Simulation summary

In5GaN4As2 (P1)
functional: vdW-DF2
remark: doubtful: it includes the strain energy of another functional's geometry
excess enthalpy over a mechanical mixture of Imm2 In3N2As and Imm2 Ga3N2As: 16.97 meV per atom